First-principles data

monoclinic HfO2(010) between TiN(001) electrodes with 3.7 more O per nm², N on O's site (2.1 Å into the monoclinic HfO2(010) from the electrode's outer plane; nearest its centre are N at 0.0 Å, Ti at 1.8 Å and Hf at 2.2 Å) in a stack by PBEsol on r²SCAN geometries (remark: atoms' shifts narrowly missed their lab check; one small model of the interface) -> defect-induced initial-state Ti 2p CLS of a single atom at 1.8 Å from the centre of the defect -0.37 eV, initial-state contribution to the defect-induced Hf 4f binding-energy shift ΔEB of an individual atom 2.2 Å from the defect center (algebraically lower of 2 distinct shifts at that distance) -0.17 eV, initial-state Hf 4f BE shift due to the defect for the atom with the higher of 2 distinct values 2.2 Å from its center -0.05 eV, defect-induced initial-state Hf 4f CLS of a single atom at 2.6 Å from the centre of the defect 0.07 eV, initial-state contribution to the defect-induced O 1s binding-energy shift ΔEB of an individual atom 2.7 Å from the defect center (algebraically lower of 2 distinct shifts at that distance) -0.08 eV, initial-state O 1s BE shift due to the defect for the atom with the higher of 2 distinct values 2.7 Å from its center -0.01 eV